WF6 adsorbed on α-cristobalite SiO2(101) with 2.4 OSiMe3 and 2.4 OH per nm², coverage 0.61 per nm², intact / r2SCAN+rVV10 (remark: one of several forms of this termination) / slab deformation energy 0.10 eV / ΔE_def of the adsorbate 0.01 eV / interaction energy between the deformed adsorbate and the deformed surface -0.48 eV / E_ads,nl (nonlocal dispersion part of the adsorption energy) -0.38 eV
(benzene)(1,3-cyclohexadiene)ruthenium adsorbed on Si(100)-(2×1), with one OH and one H on each dimer, and every OH on the same side of the row, coverage 0.85 × 10¹⁴ cm⁻², molecular state / r2SCAN+rVV10 / slab deformation energy 0.23 eV / ΔE_def of the adsorbate 0.08 eV / interaction energy between the deformed adsorbate and the deformed surface -1.11 eV / E_ads,nl (nonlocal dispersion part of the adsorption energy) -0.50 eV
Ru(EtCp)2 adsorbed on TiN(111), with a full layer of O in the places of the next N, and H on one O in three, coverage 0.62 × 10¹⁴ cm⁻², molecular state / r2SCAN+rVV10 (remark: an idealized termination) / slab deformation energy 0.02 eV / ΔE_def of the adsorbate 0.09 eV / interaction energy between the deformed adsorbate and the deformed surface -1.28 eV / E_ads,nl (nonlocal dispersion part of the adsorption energy) -0.72 eV
atomic Cl adsorbed on AlN(10-10), with one F on each top Al and one H on each top N, coverage of 1.08 nm⁻² / r2SCAN+rVV10 / slab deformation energy 0.01 eV / interaction energy between the deformed adsorbate and the deformed surface -0.36 eV / E_ads,nl (nonlocal dispersion part of the adsorption energy) -0.12 eV / change in vibrational zero-point energy (ZPE) due to adsorption 0.01 eV
trifluoroacetylacetone (enol) adsorbed on Si0.5Ge0.5(100)-(2×1), with one H on each dimer atom, coverage 0.82 per nm², intact / r2SCAN+rVV10 (remark: one random arrangement of the alloy; at best metastable, as a reacted form is lower in r2SCAN+rVV10) / slab deformation energy 0.04 eV / ΔE_def of the adsorbate 0.01 eV / interaction energy between the deformed adsorbate and the deformed surface -0.44 eV / E_ads,nl (nonlocal dispersion part of the adsorption energy) -0.38 eV
SiH(NMe2)3 adsorbed on fluorinated monoclinic HfO2(001), with 7.6 bridging F per nm², coverage 0.95 × 10¹⁴ cm⁻², molecular state / r2SCAN+rVV10 (remark: partly dissociated, with a bond stretched by over 18%; one of several forms of this termination; the surface is metastable, as it has a lower form) / slab deformation energy 1.80 eV / ΔE_def of the adsorbate 4.33 eV / interaction energy between the deformed adsorbate and the deformed surface -7.93 eV / E_ads,nl (nonlocal dispersion part of the adsorption energy) -0.91 eV
MoO2Cl2/anatase-TiO2(101), clean surface, coverage 0.86 × 10¹⁴ cm⁻², molecular state / r2SCAN+rVV10 (remark: partly dissociated, with a bond stretched by over 18%) / slab deformation energy 1.67 eV / ΔE_def of the adsorbate 2.22 eV / interaction energy between the deformed adsorbate and the deformed surface -5.58 eV / E_ads,nl (nonlocal dispersion part of the adsorption energy) -0.45 eV / change in vibrational zero-point energy (ZPE) due to adsorption 0.03 eV / highest-frequency harmonic mode of the adsorbate 1033 cm⁻¹
SrCp2 adsorbed on bare Cu(111), coverage 1.14 per nm², intact / r2SCAN+rVV10 / slab deformation energy 0.14 eV / ΔE_def of the adsorbate 0.41 eV / interaction energy between the deformed adsorbate and the deformed surface -1.94 eV / E_ads,nl (nonlocal dispersion part of the adsorption energy) -0.73 eV
Ti(OiPr)4 adsorbed on a free monolayer of MoS2, coverage 0.72 × 10¹⁴ cm⁻², molecular state / r2SCAN+rVV10 / slab deformation energy 0.00 eV / ΔE_def of the adsorbate 0.06 eV / interaction energy between the deformed adsorbate and the deformed surface -1.03 eV / E_ads,nl (nonlocal dispersion part of the adsorption energy) -0.79 eV
CoCp2 adsorbed on bare Rh(111), coverage 1.01 × 10¹⁴ cm⁻², molecular state / r2SCAN+rVV10 (remark: the clean slab may have lower forms) / slab deformation energy 0.21 eV / ΔE_def of the adsorbate 0.70 eV / interaction energy between the deformed adsorbate and the deformed surface -2.97 eV / E_ads,nl (nonlocal dispersion part of the adsorption energy) -0.78 eV
MoO2Cl2 adsorbed on bare θ-TaN(0001), ending in Ta, coverage 1.12 per nm², intact / r2SCAN+rVV10 (remark: partly dissociated, with a bond stretched by over 18%; the surface is metastable, as it has a lower form; at best metastable, as a reacted form is lower in r2SCAN+rVV10) / slab deformation energy 0.57 eV / ΔE_def of the adsorbate 6.40 eV / interaction energy between the deformed adsorbate and the deformed surface -14.07 eV / E_ads,nl (nonlocal dispersion part of the adsorption energy) -0.74 eV / change in vibrational zero-point energy (ZPE) due to adsorption 0.02 eV / highest-frequency harmonic mode of the adsorbate 708 cm⁻¹
WCl5 on OH-terminated hexagonal La2O3(0001) with 10.0 OH per square nanometre, coverage 0.83 × 10¹⁴ cm⁻², molecular state / r2SCAN+rVV10 (remark: one of several forms of this termination; the surface is metastable, as it has a lower form; a bond of the surface opens) / slab deformation energy 2.65 eV / ΔE_def of the adsorbate 1.68 eV / interaction energy between the deformed adsorbate and the deformed surface -8.97 eV / E_ads,nl (nonlocal dispersion part of the adsorption energy) -0.57 eV / change in vibrational zero-point energy (ZPE) due to adsorption 0.02 eV / highest-frequency harmonic mode of the adsorbate 367 cm⁻¹